First-principles data

monoclinic intermetallic La₅Ir₂Zn₅ in C2/m; r2SCAN; N(E_F) with SOC 0.87 per eV per atom; binding energy per atom relative to free atoms (SOC included) 3.76 eV/atom